AlCdSbTe (space group R3m), neutral vacant cadmium site (Va_Cd) by r²SCAN+rVV10 → total magnetic moment difference (cell with one vacancy minus perfect cell) 0.97 Bohr magnetons
AuIn2Na (space group Cmcm), neutral vacant sodium site (Va_Na) by r²SCAN → total magnetic moment difference (cell with one vacancy minus perfect cell) 0.00 Bohr magnetons
AgO8Ta3 (space group Ibam), neutral vacant oxygen site (Va_O) by r²SCAN (remark: unsure) → total magnetic moment difference (cell with one vacancy minus perfect cell) 0.00 Bohr magnetons
trinickel diborate (Ni3(BO3)2) (space group Pnnm), neutral vacant oxygen site (Va_O) by r²SCAN+U → total magnetic moment difference (cell with one vacancy minus perfect cell) 2 Bohr magnetons
AlBiO6Te (space group P312), neutral vacant oxygen site (Va_O) by r²SCAN → total magnetic moment difference (cell with one vacancy minus perfect cell) 0.00 Bohr magnetons
Ba3Pd2Zn3 (space group Cmcm), neutral vacant zinc site (Va_Zn) by r²SCAN → total magnetic moment difference (cell with one vacancy minus perfect cell) 0.48 Bohr magnetons
strontium metagermanate (SrGeO3) (space group P-1), neutral vacant oxygen site (Va_O) by r²SCAN → total magnetic moment difference (cell with one vacancy minus perfect cell) 0.00 Bohr magnetons
RhSc3Zn2 (space group Cmmm), neutral vacant zinc site (Va_Zn) by r²SCAN → total magnetic moment difference (cell with one vacancy minus perfect cell) 0.00 Bohr magnetons